Relaxed structures from a DFT study of these cases:
- triethylaluminium adsorbed on a full inhibitor layer of butanethiol (bound by BuSH → C4H9S* + ½ H2; 6.1 per nm²) on bare Cu(111)
- the reaction [C4H9S]* + AlEt3 → Et* + [C4H9S]AlEt2 (AlEt3 = triethylaluminium) at a full inhibitor layer of butanethiol (bound by BuSH → C4H9S* + ½ H2; 6.1 per nm²) on bare Cu(111)
- the reaction AlEt3 → AlEt2* + Et* (AlEt3 = triethylaluminium) at a full inhibitor layer of butanethiol (bound by BuSH → C4H9S* + ½ H2; 6.1 per nm²) on bare Cu(111)
- the reaction AlEt3 → C6H14Al* + H* (by C-H scission; AlEt3 = triethylaluminium) at a full inhibitor layer of butanethiol (bound by BuSH → C4H9S* + ½ H2; 6.1 per nm²) on bare Cu(111)
- triethylaluminium adsorbed on a full inhibitor layer of butanethiol (bound by BuSH → C4H9S* + ½ H2; 6.1 per nm²), less one molecule per cell, on bare Cu(111)
- the reaction [C4H9S]* + AlEt3 → Et* + [C4H9S]AlEt2 (AlEt3 = triethylaluminium) at a full inhibitor layer of butanethiol (bound by BuSH → C4H9S* + ½ H2; 6.1 per nm²), less one molecule per cell, on bare Cu(111)
- the reaction AlEt3 → AlEt2* + Et* (AlEt3 = triethylaluminium) at a full inhibitor layer of butanethiol (bound by BuSH → C4H9S* + ½ H2; 6.1 per nm²), less one molecule per cell, on bare Cu(111)
- the reaction AlEt3 → C6H14Al* + H* (by C-H scission; AlEt3 = triethylaluminium) at a full inhibitor layer of butanethiol (bound by BuSH → C4H9S* + ½ H2; 6.1 per nm²), less one molecule per cell, on bare Cu(111)

They can include metastable forms and reference structures, such as a clean host or a free molecule. Learned potentials proposed many of the starting structures, and made any amorphous part.

A slab (AlC42Cu108H96S9), relaxed in r2SCAN+rVV10 with the first 54 atoms held:
256
Lattice="13.0813 0 0 -6.5407 11.3288 0 0 0 32.5" pbc="T T F"
Cu 2.907 0 6
Cu 7.267 0 6
Cu 11.628 0 6
Cu 0.727 1.259 6
Cu 5.087 1.259 6
Cu 9.448 1.259 6
Cu -1.454 2.518 6
Cu 2.907 2.518 6
Cu 7.267 2.518 6
Cu 0.727 3.776 6
Cu 5.087 3.776 6
Cu 9.448 3.776 6
Cu -1.454 5.035 6
Cu 2.907 5.035 6
Cu 7.267 5.035 6
Cu -3.634 6.294 6
Cu 0.727 6.294 6
Cu 5.087 6.294 6
Cu -1.454 7.553 6
Cu 2.907 7.553 6
Cu 7.267 7.553 6
Cu -3.634 8.811 6
Cu 0.727 8.811 6
Cu 5.087 8.811 6
Cu -5.814 10.07 6
Cu -1.453 10.07 6
Cu 2.907 10.07 6
Cu 1.454 0 8.056
Cu 5.814 0 8.056
Cu 10.174 0 8.056
Cu -0.727 1.259 8.056
Cu 3.634 1.259 8.056
Cu 7.994 1.259 8.056
Cu 1.454 2.518 8.056
Cu 5.814 2.518 8.056
Cu 10.174 2.518 8.056
Cu -0.727 3.776 8.056
Cu 3.634 3.776 8.056
Cu 7.994 3.776 8.056
Cu -2.907 5.035 8.056
Cu 1.454 5.035 8.056
Cu 5.814 5.035 8.056
Cu -0.727 6.294 8.056
Cu 3.634 6.294 8.056
Cu 7.994 6.294 8.056
Cu -2.907 7.553 8.056
Cu 1.454 7.553 8.056
Cu 5.814 7.553 8.056
Cu -5.087 8.811 8.056
Cu -0.727 8.811 8.056
Cu 3.634 8.811 8.056
Cu -2.907 10.07 8.056
Cu 1.454 10.07 8.056
Cu 5.814 10.07 8.056
Cu 2.165 1.248 10.133
Cu 6.527 1.248 10.133
Cu 10.886 1.248 10.132
Cu -0.005 2.514 10.092
Cu 4.355 2.513 10.092
Cu 8.716 2.514 10.093
Cu 2.178 3.756 10.094
Cu 6.538 3.755 10.094
Cu 10.898 3.756 10.095
Cu -0.015 5.024 10.133
Cu 4.345 5.024 10.133
Cu 8.706 5.024 10.133
Cu -2.186 6.29 10.093
Cu 2.175 6.29 10.092
Cu 6.535 6.29 10.092
Cu -0.003 7.532 10.094
Cu 4.358 7.532 10.095
Cu 8.718 7.531 10.094
Cu -2.195 8.8 10.133
Cu 2.165 8.8 10.133
Cu 6.524 8.8 10.134
Cu -4.366 10.066 10.092
Cu -0.006 10.067 10.093
Cu 4.355 10.066 10.093
Cu -2.183 11.308 10.094
Cu 2.178 11.308 10.095
Cu 6.538 11.308 10.094
Cu 0.73 1.253 12.146
Cu 5.094 1.252 12.144
Cu 9.456 1.253 12.146
Cu -1.445 2.56 12.145
Cu 2.914 2.558 12.147
Cu 7.276 2.558 12.149
Cu 0.735 3.722 12.141
Cu 5.094 3.721 12.14
Cu 9.455 3.723 12.144
Cu -1.447 5.029 12.148
Cu 2.912 5.029 12.147
Cu 7.273 5.028 12.145
Cu -3.626 6.334 12.149
Cu 0.735 6.336 12.146
Cu 5.095 6.335 12.146
Cu -1.447 7.499 12.141
Cu 2.915 7.499 12.142
Cu 7.274 7.498 12.14
Cu -3.629 8.805 12.146
Cu 0.733 8.806 12.146
Cu -5.807 10.111 12.147
Cu -1.446 10.11 12.149
Cu 2.915 10.111 12.148
Cu -3.627 11.275 12.141
Cu 0.735 11.275 12.143
Cu 5.095 11.274 12.141
Cu 5.09 8.805 12.15
S 3.577 1.255 13.912
S 7.944 1.254 13.915
S 12.28 1.255 13.914
S 1.384 5.033 13.915
S 5.751 5.032 13.911
S 10.119 5.032 13.918
S -0.783 8.804 13.914
S 3.557 8.804 13.921
S 7.929 8.807 13.913
H 1.018 0.405 15.242
H 0.992 2.175 15.23
H 5.358 2.184 15.236
H 3.167 5.954 15.242
H 7.531 5.955 15.241
H -3.371 9.74 15.236
H 0.995 9.723 15.249
H 5.35 9.712 15.245
H 5.38 0.414 15.267
H 9.734 0.406 15.284
C 0.372 1.281 15.344
H 9.719 2.176 15.255
H -1.173 4.181 15.283
H 3.192 4.184 15.259
H 7.553 4.185 15.264
H -1.185 5.951 15.255
H 5.357 7.942 15.268
H -3.344 7.97 15.265
H 1.007 7.953 15.282
C 4.736 1.293 15.354
C 9.092 1.287 15.367
C -1.813 5.063 15.369
C 2.546 5.061 15.355
C 6.908 5.063 15.354
C -3.991 8.846 15.353
C 0.367 8.836 15.365
C 4.72 8.825 15.36
C -0.401 1.277 16.649
C 3.946 1.305 16.649
C 6.117 5.069 16.648
C -4.782 8.854 16.646
H 3.29 0.427 16.681
H 7.632 0.426 16.683
H 12.023 0.399 16.678
C 8.292 1.301 16.656
H -1.065 2.149 16.684
H 3.281 2.177 16.661
H 7.63 2.175 16.661
H 1.104 4.182 16.679
H 5.459 4.191 16.675
H 9.811 4.205 16.69
C -2.607 5.077 16.662
C 1.761 5.06 16.653
H 1.097 5.933 16.678
H 5.452 5.941 16.663
H -3.264 5.955 16.676
H -1.083 7.976 16.693
H 3.279 7.968 16.706
H 7.648 7.972 16.677
C 3.941 8.841 16.663
C -0.431 8.857 16.654
H -5.452 9.722 16.655
H -1.101 9.726 16.65
H 3.285 9.719 16.687
H 1.191 0.416 17.812
H 1.154 2.162 17.845
H 5.496 2.199 17.846
H 3.337 4.202 17.843
H 5.517 7.974 17.848
H 5.531 9.72 17.816
H 1.109 9.773 17.847
H 9.837 0.449 17.893
H 5.507 0.453 17.859
C 0.512 1.274 17.87
C 4.84 1.322 17.885
C 9.17 1.319 17.904
H 9.827 2.195 17.873
H -1.053 4.211 17.875
H 7.668 4.204 17.863
C -1.716 5.083 17.901
C 2.66 5.062 17.885
C 7.007 5.078 17.886
H 3.306 5.947 17.861
H -1.056 5.958 17.87
H 7.67 5.95 17.851
H -3.221 8.013 17.867
H 1.11 8.025 17.911
C -3.896 8.876 17.887
C 0.448 8.9 17.9
C 4.865 8.853 17.877
H -3.248 9.76 17.857
H 12.204 0.33 19.243
C -0.259 1.23 19.181
C 4.05 1.327 19.187
C 8.354 1.331 19.191
H 7.688 2.197 19.225
C 1.871 5.035 19.187
C -2.512 5.086 19.201
C 6.211 5.088 19.184
H 5.574 5.975 19.249
H 7.746 7.98 19.238
C -4.7 8.868 19.181
C -0.366 8.948 19.187
C 4.114 8.887 19.203
H -5.354 9.743 19.246
H -1.043 9.807 19.189
H 3.413 0.441 19.265
H 7.728 0.437 19.27
H -0.928 2.09 19.28
H 3.399 2.203 19.25
H 1.258 4.132 19.259
H 5.557 4.214 19.254
H 9.923 4.206 19.268
H 1.195 5.892 19.256
H -3.155 5.968 19.269
H -0.978 8.049 19.302
H 3.494 7.996 19.342
H 3.466 9.764 19.279
H 0.411 1.228 20.045
H 4.853 8.933 20.019
H 4.712 1.339 20.056
H 8.995 1.369 20.074
H -1.853 5.083 20.072
H 2.531 5.059 20.058
H 6.866 5.088 20.057
H -4.051 8.87 20.059
H 0.277 9.027 20.065
H 1.717 7.275 21.145
H 10.756 0.464 21.196
H 7.018 7.431 21.41
H 4.693 6.401 21.578
H 2.008 9.757 21.594
H 6.258 10.358 21.715
C 1.548 7.7 22.137
C 11.2 0.421 22.193
H 0.467 7.832 22.248
H 11.845 1.3 22.292
C 6.633 7.012 22.343
Al 4.287 8.821 22.27
C 2.332 9.004 22.326
H 7.044 6.002 22.435
C 5.1 7.035 22.378
C 5.41 10.43 22.41
H 10.38 0.537 22.906
H 1.856 6.938 22.858
H 7.061 7.609 23.152
H 4.741 6.56 23.302
H 2.076 9.452 23.297
H 5.879 10.427 23.404

A slab (AlC42Cu108H96S9), relaxed in r2SCAN+rVV10 with the first 54 atoms held:
256
Lattice="13.0813 0 0 -6.5407 11.3288 0 0 0 32.5" pbc="T T F"
Cu 2.907 0 6
Cu 7.267 0 6
Cu 11.628 0 6
Cu 0.727 1.259 6
Cu 5.087 1.259 6
Cu 9.448 1.259 6
Cu -1.454 2.518 6
Cu 2.907 2.518 6
Cu 7.267 2.518 6
Cu 0.727 3.776 6
Cu 5.087 3.776 6
Cu 9.448 3.776 6
Cu -1.454 5.035 6
Cu 2.907 5.035 6
Cu 7.267 5.035 6
Cu -3.634 6.294 6
Cu 0.727 6.294 6
Cu 5.087 6.294 6
Cu -1.454 7.553 6
Cu 2.907 7.553 6
Cu 7.267 7.553 6
Cu -3.634 8.811 6
Cu 0.727 8.811 6
Cu 5.087 8.811 6
Cu -5.814 10.07 6
Cu -1.453 10.07 6
Cu 2.907 10.07 6
Cu 1.454 0 8.056
Cu 5.814 0 8.056
Cu 10.174 0 8.056
Cu -0.727 1.259 8.056
Cu 3.634 1.259 8.056
Cu 7.994 1.259 8.056
Cu 1.454 2.518 8.056
Cu 5.814 2.518 8.056
Cu 10.174 2.518 8.056
Cu -0.727 3.776 8.056
Cu 3.634 3.776 8.056
Cu 7.994 3.776 8.056
Cu -2.907 5.035 8.056
Cu 1.454 5.035 8.056
Cu 5.814 5.035 8.056
Cu -0.727 6.294 8.056
Cu 3.634 6.294 8.056
Cu 7.994 6.294 8.056
Cu -2.907 7.553 8.056
Cu 1.454 7.553 8.056
Cu 5.814 7.553 8.056
Cu -5.087 8.811 8.056
Cu -0.727 8.811 8.056
Cu 3.634 8.811 8.056
Cu -2.907 10.07 8.056
Cu 1.454 10.07 8.056
Cu 5.814 10.07 8.056
Cu 2.167 1.25 10.131
Cu 6.527 1.249 10.131
Cu 10.888 1.249 10.131
Cu -0.002 2.517 10.091
Cu 4.358 2.517 10.092
Cu 8.719 2.516 10.09
Cu 2.18 3.757 10.092
Cu 6.54 3.757 10.092
Cu 10.9 3.757 10.092
Cu -0.012 5.026 10.13
Cu 4.348 5.026 10.13
Cu 8.707 5.026 10.131
Cu -2.183 6.293 10.09
Cu 2.178 6.293 10.091
Cu 6.539 6.293 10.09
Cu -0.001 7.534 10.092
Cu 4.36 7.534 10.092
Cu 8.721 7.534 10.092
Cu -2.193 8.802 10.131
Cu 2.168 8.802 10.131
Cu 6.528 8.802 10.13
Cu -4.363 10.069 10.09
Cu -0.002 10.069 10.09
Cu 4.358 10.069 10.092
Cu -2.181 11.31 10.092
Cu 2.18 11.31 10.092
Cu 6.54 11.31 10.093
Cu 0.733 1.253 12.145
Cu 5.093 1.253 12.144
Cu 9.454 1.252 12.142
Cu -1.444 2.558 12.143
Cu 2.917 2.558 12.144
Cu 7.277 2.557 12.141
Cu 0.736 3.722 12.141
Cu 5.098 3.722 12.141
Cu 9.456 3.722 12.14
Cu -1.446 5.028 12.141
Cu 2.916 5.029 12.141
Cu 7.27 5.028 12.144
Cu -3.625 6.333 12.143
Cu 0.736 6.334 12.143
Cu 5.099 6.335 12.141
Cu -1.445 7.498 12.14
Cu 2.916 7.498 12.141
Cu 7.278 7.498 12.139
Cu -3.629 8.805 12.143
Cu 0.733 8.804 12.142
Cu 5.096 8.806 12.144
Cu -5.803 10.111 12.142
Cu -1.444 10.11 12.142
Cu 2.916 10.11 12.144
Cu -3.624 11.275 12.139
Cu 0.736 11.274 12.14
Cu 5.096 11.275 12.142
S 3.566 1.253 13.913
S 7.932 1.25 13.91
S 12.294 1.252 13.914
S 1.401 5.026 13.909
S 5.733 5.027 13.917
S 10.117 5.029 13.91
S -0.79 8.804 13.909
S 3.579 8.804 13.912
S 7.92 8.803 13.911
H 9.736 0.377 15.247
H 5.351 2.168 15.244
H 7.522 4.112 15.243
H -1.171 5.937 15.235
H 7.561 5.883 15.231
H -3.343 7.939 15.234
H 1.007 9.692 15.243
H 0.992 0.357 15.267
H 5.375 0.397 15.254
H 1.012 2.128 15.253
H 9.713 2.148 15.257
H 3.189 4.14 15.258
H -1.16 4.166 15.252
C -1.797 5.049 15.348
C 6.91 5.012 15.346
H 3.19 5.912 15.255
H 0.999 7.921 15.257
H 5.371 7.941 15.27
C -3.993 8.811 15.348
H -3.379 9.71 15.251
H 5.353 9.712 15.262
C 0.369 1.25 15.362
C 4.731 1.274 15.354
C 9.091 1.254 15.354
C 2.556 5.026 15.358
C 0.37 8.81 15.353
C 4.728 8.82 15.365
C 8.302 1.236 16.649
C -2.584 5.055 16.645
C -0.417 8.823 16.649
H 7.658 0.349 16.67
H 3.3 0.386 16.686
H 11.986 0.406 16.686
C -0.419 1.269 16.659
C 3.949 1.269 16.654
H 3.278 2.136 16.68
H 7.624 2.098 16.674
H -1.063 2.156 16.681
H 1.109 4.152 16.68
H 5.453 4.188 16.695
H 9.841 4.178 16.675
C 1.765 5.03 16.651
C 6.144 5.038 16.657
H -3.247 5.929 16.661
H 1.1 5.902 16.668
H 5.52 5.939 16.699
H 3.282 7.934 16.68
H 7.671 7.89 16.672
H -1.086 7.954 16.676
C -4.771 8.781 16.65
C 3.93 8.818 16.655
H -5.451 9.64 16.69
H -1.069 9.705 16.671
H 3.257 9.684 16.667
H 5.532 0.424 17.844
H 5.498 2.17 17.848
H 7.698 4.095 17.811
H 7.779 5.84 17.804
H -3.169 7.941 17.818
H 1.153 9.682 17.845
H 1.121 0.367 17.864
H 9.87 0.386 17.855
C 9.195 1.25 17.886
C 0.479 1.255 17.893
C 4.854 1.284 17.883
H 1.159 2.114 17.855
H 9.845 2.133 17.855
H -1.021 4.2 17.854
H 3.314 4.168 17.875
C 2.654 5.044 17.891
C 7.081 4.999 17.861
C -1.691 5.067 17.882
H -1.038 5.947 17.853
H 3.317 5.917 17.853
H 1.131 7.935 17.853
H 5.492 7.982 17.882
C -3.861 8.79 17.875
C 0.48 8.817 17.883
C 4.812 8.842 17.9
H -3.23 9.686 17.852
H 5.457 9.728 17.871
C 8.403 1.238 19.187
C -0.308 1.28 19.197
C 4.074 1.265 19.191
H 9.951 4.172 19.234
C 6.348 5.041 19.196
C -2.488 5.057 19.18
C 1.852 5.062 19.186
H 1.196 5.937 19.23
H 7.838 7.827 19.242
C -4.634 8.734 19.184
C -0.306 8.834 19.188
C 4.002 8.836 19.191
H 3.327 9.696 19.236
H 3.451 0.369 19.267
H 7.763 0.353 19.251
H 12.111 0.412 19.276
H 3.409 2.131 19.267
H 7.753 2.116 19.261
H -0.935 2.174 19.263
H 1.218 4.174 19.269
H 5.666 4.193 19.313
H -3.135 5.936 19.254
H 5.764 5.96 19.306
H 3.386 7.935 19.267
H -0.96 7.96 19.266
H -5.312 9.587 19.283
H -0.939 9.723 19.255
H 7.091 5.003 20.006
H -3.966 8.738 20.048
H 9.062 1.24 20.057
H 0.356 1.273 20.064
H 4.743 1.28 20.055
H -1.834 5.049 20.055
H 2.504 5.088 20.06
H 0.36 8.831 20.054
H 4.647 8.875 20.071
H 6.405 8.038 21.292
H 3.914 3.357 21.44
H 9.141 3.602 21.423
H 4.219 5.896 21.467
H 6.804 2.609 21.655
H 8.427 6.532 21.689
C 3.693 3.965 22.321
H 2.612 4.136 22.331
Al 6.454 5.044 22.324
C 4.502 5.269 22.324
C 6.904 7.971 22.262
H 7.585 8.825 22.331
C 7.239 3.245 22.439
C 8.77 3.198 22.369
C 7.62 6.625 22.429
H 9.167 2.182 22.462
H 6.131 8.111 23.022
H 3.929 3.348 23.192
H 9.226 3.796 23.162
H 4.226 5.876 23.197
H 6.896 2.784 23.376
H 8.142 6.599 23.396

A slab (AlC42Cu108H96S9), relaxed in r2SCAN+rVV10 with the first 54 atoms held:
256
Lattice="13.0813 0 0 -6.5407 11.3288 0 0 0 32.5" pbc="T T F"
Cu 2.907 0 6
Cu 7.267 0 6
Cu 11.628 0 6
Cu 0.727 1.259 6
Cu 5.087 1.259 6
Cu 9.448 1.259 6
Cu -1.454 2.518 6
Cu 2.907 2.518 6
Cu 7.267 2.518 6
Cu 0.727 3.776 6
Cu 5.087 3.776 6
Cu 9.448 3.776 6
Cu -1.454 5.035 6
Cu 2.907 5.035 6
Cu 7.267 5.035 6
Cu -3.634 6.294 6
Cu 0.727 6.294 6
Cu 5.087 6.294 6
Cu -1.454 7.553 6
Cu 2.907 7.553 6
Cu 7.267 7.553 6
Cu -3.634 8.811 6
Cu 0.727 8.811 6
Cu 5.087 8.811 6
Cu -5.814 10.07 6
Cu -1.453 10.07 6
Cu 2.907 10.07 6
Cu 1.454 0 8.056
Cu 5.814 0 8.056
Cu 10.174 0 8.056
Cu -0.727 1.259 8.056
Cu 3.634 1.259 8.056
Cu 7.994 1.259 8.056
Cu 1.454 2.518 8.056
Cu 5.814 2.518 8.056
Cu 10.174 2.518 8.056
Cu -0.727 3.776 8.056
Cu 3.634 3.776 8.056
Cu 7.994 3.776 8.056
Cu -2.907 5.035 8.056
Cu 1.454 5.035 8.056
Cu 5.814 5.035 8.056
Cu -0.727 6.294 8.056
Cu 3.634 6.294 8.056
Cu 7.994 6.294 8.056
Cu -2.907 7.553 8.056
Cu 1.454 7.553 8.056
Cu 5.814 7.553 8.056
Cu -5.087 8.811 8.056
Cu -0.727 8.811 8.056
Cu 3.634 8.811 8.056
Cu -2.907 10.07 8.056
Cu 1.454 10.07 8.056
Cu 5.814 10.07 8.056
Cu 2.173 1.249 10.137
Cu 10.892 1.245 10.137
Cu 6.533 1.251 10.137
Cu 0.006 2.527 10.123
Cu 4.359 2.505 10.079
Cu 8.721 2.509 10.101
Cu 10.895 3.741 10.107
Cu 2.173 3.76 10.107
Cu 6.55 3.771 10.103
Cu -0.005 5.026 10.097
Cu 4.341 5.036 10.076
Cu 8.71 5.025 10.088
Cu -2.209 6.311 10.118
Cu 2.166 6.318 10.106
Cu 6.543 6.307 10.078
Cu -0.024 7.517 10.114
Cu 4.359 7.549 10.101
Cu 8.697 7.514 10.099
Cu -2.225 8.801 10.127
Cu 2.17 8.804 10.097
Cu 6.542 8.8 10.066
Cu 4.371 10.049 10.134
Cu -4.366 10.064 10.105
Cu -0.02 10.063 10.104
Cu -6.538 11.324 10.097
Cu -2.173 11.302 10.109
Cu 2.189 11.292 10.103
Cu 9.427 1.249 12.14
Cu 2.928 2.609 12.149
Cu 5.088 3.818 12.091
Cu -1.451 5.043 12.06
Cu 2.936 5.068 12.09
Cu 7.225 5.076 12.096
Cu 5.103 6.262 12.088
Cu -3.769 8.729 12.143
Cu 0.726 8.77 12.078
Cu -5.829 10.116 12.145
Cu -3.635 11.232 12.147
Cu 0.714 11.217 12.138
Cu 5.077 11.262 12.14
Cu 0.746 1.266 12.163
Cu 5.069 1.257 12.153
Cu -1.459 2.574 12.187
Cu 7.219 2.612 12.158
Cu 0.75 3.789 12.197
Cu 9.456 3.765 12.153
Cu 0.738 6.323 12.196
Cu 9.419 6.27 12.184
Cu -1.473 7.516 12.194
Cu 2.967 7.542 12.19
Cu 5.199 8.729 12.156
Cu -1.462 10.034 12.189
Cu 2.951 10.056 12.182
S 7.292 8.13 13.24
S 7.833 1.257 13.843
S 3.463 1.303 13.886
S 12.332 1.269 13.914
S 9.102 4.946 14.036
S -1.84 8.77 14.034
S 0.954 5.072 14.074
S 2.809 8.816 14.057
H 3.183 5.896 14.575
H -1.874 5.918 14.732
H 3.047 4.15 14.868
H -1.87 4.158 14.924
C 2.55 5.114 15.007
C 7.578 8.011 15.047
H 0.257 9.497 15.006
H 4.915 9.605 14.986
H 5.191 2.475 15.1
C -2.46 5.065 15.084
H 8.389 7.281 15.108
H 9.723 0.644 15.2
H 9.413 2.395 15.222
H 0.633 2.7 15.243
H 4.674 7.864 15.249
H 5.293 0.724 15.33
C 8.949 1.408 15.304
C 4.608 1.575 15.314
H -0.019 7.771 15.263
C -0.491 8.758 15.299
C 4.19 8.843 15.285
H 1.093 0.996 15.432
C 0.251 1.689 15.415
H -4.274 9.75 15.356
H 6.69 7.534 15.468
C -5.136 9.261 15.823
H 7.118 9.981 15.817
H 3.143 2.555 16.549
C -2.832 5.244 16.543
C 2.266 5.403 16.469
H 1.709 6.346 16.539
H 7.659 0.265 16.57
C 8.148 1.248 16.579
C 3.811 1.688 16.599
H 7.345 1.991 16.601
H 11.615 2.25 16.581
H 3.123 10.105 16.648
H 3.163 0.812 16.694
C -0.588 1.601 16.674
H -3.469 6.129 16.651
C -1.073 9.066 16.666
C 3.607 9.121 16.66
H -1.498 10.078 16.655
H 12.108 0.58 16.788
H 9.645 4.395 16.887
H 1.606 4.627 16.875
H 4.188 6.268 16.892
H -1.911 8.389 16.869
H 2.809 8.397 16.859
H -0.923 6.138 16.958
H -4.023 8.06 17.195
H 4.09 4.563 17.262
C 3.53 5.503 17.316
C -4.807 8.823 17.25
H -1.029 4.458 17.426
C -1.589 5.397 17.412
H 0.821 9.578 17.557
H 5.457 9.744 17.591
H 9.904 0.765 17.731
H 5.369 2.666 17.717
H 7.408 8.311 17.677
C 9.003 1.377 17.836
C 4.711 1.795 17.826
H 0.554 3.024 17.817
H 0.328 7.925 17.837
H 5.065 8.057 17.839
C -0.048 8.955 17.791
C 4.625 9.059 17.795
H -3.463 10.426 17.807
H 5.374 0.923 17.858
C 0.211 1.988 17.917
H 9.355 2.412 17.933
H 1.119 1.382 17.967
C -4.353 9.924 18.188
H -5.135 10.674 18.334
C -1.912 5.824 18.839
C 3.206 5.843 18.765
H 2.582 6.739 18.815
H -2.425 6.805 18.805
H 7.251 3.989 18.912
H 1.402 11.243 19.022
C 8.246 0.96 19.088
C 3.927 1.9 19.127
H 3.272 2.774 19.118
C -0.63 9.353 19.14
C 3.994 9.401 19.139
H -0.934 10.403 19.147
H 7.34 1.557 19.216
C -0.586 1.83 19.205
H 11.584 2.436 19.181
H 2.649 5.033 19.244
H -4.105 9.518 19.172
H 3.74 10.461 19.197
H 3.3 1.019 19.284
H -2.554 5.075 19.33
H 3.07 8.838 19.292
H 12.194 0.789 19.355
H 4.106 6.038 19.352
H -1.519 8.762 19.368
H -1.018 5.954 19.452
H 5.696 4.383 19.646
S 7.136 6.271 19.595
C 6.777 4.471 19.772
H 8.855 1.07 19.988
H 4.592 1.99 19.99
H 0.087 9.208 19.952
H 4.665 9.172 19.967
H -0.003 2.135 20.076
Cu 9.229 6.62 20.212
H 6.876 9.473 20.279
H 9.183 3.315 20.366
H 6.815 2.781 21.055
C 7.212 3.804 21.065
C 8.718 3.734 21.267
H -2.358 8.224 21.28
C 7.08 9.33 21.346
H -4.068 10.358 21.339
H 9.117 4.755 21.374
H 1.111 0.103 21.634
Al 7.633 7.456 21.653
C -3.045 7.53 21.78
H 6.108 9.461 21.842
C -5.043 10.427 21.83
H 6.744 4.306 21.917
H -1.63 5.876 22.024
H 8.773 1.887 22.399
C 9.118 2.92 22.487
H -3.565 8.213 22.476
H 10.201 2.903 22.62
C -2.259 6.527 22.636
H -4.858 10.359 22.906
H -2.929 5.876 23.204
H 8.676 3.336 23.396
H 6.137 6.296 23.351
C 7.198 6.574 23.36
H -1.604 7.026 23.357
H 7.743 5.632 23.486
H 6.939 8.441 24.474
C 7.474 7.492 24.562
H 8.538 7.733 24.648
H 7.174 7.04 25.512
